Rb4Hg3Sn3F18 in C2/m, #12 | r²SCAN+rVV10 with independent particles and HSE06's gap, at 589 nm | refractive-index anisotropy Δn at 589 nm (when below the direct energy gap): 0.435 | refractive index at 589 nm (for photon energies below the direct gap): 1.78